1. crystalline Ti on top of HfO2: r2SCAN meta-GGA (remark: a learned potential made the glass; this method failed its lab check) effective metal work function 3.618 eV